Simulation summary

BiFeSbO6 (P-3) by r²SCAN+U -> formation enthalpy -1.49 eV/atom